First-principles data

## Co₃Fe (P4/mmm)
r2SCAN results
magnetic moment: 2.06 μB per atom

## SrAg3Pd4O12 (Im-3)
r2SCAN results
magnetic moment: 0.03 μB per atom

## OsBi₂O₆ (P1̄)
r2SCAN results
magnetic moment: 0.00 μB per atom

## CuCo₆La₁₂ (Im3̄)
r2SCAN results
magnetic moment: 0.04 μB per atom